an isolated pair of neutral He and Au atoms, lowest electronic state found, relative to the separate atoms; scalar-relativistic ωB97M-V (remark: not checked against measurements); interaction energy (0.1 Å apart): 9629.4 eV; interaction energy (0.125 Å apart): 6560.1 eV; interaction energy (0.15 Å apart): 4666.6 eV; interaction energy (0.2 Å apart): 2583.6 eV; interaction energy (0.25 Å apart): 1582.6 eV; interaction energy (0.3 Å apart): 1043.2 eV
gas-phase oxidative addition of NH3 to RhCl(PF3) to form RhH(NH2)Cl(PF3); r2SCAN-D4//ωB97X-D3(BJ) (remark: the same calculation in ωB97M-V missed its lab check on activation energies); activation enthalpy at 298 K (from separated reactants, singlet path): -31.1 kJ/mol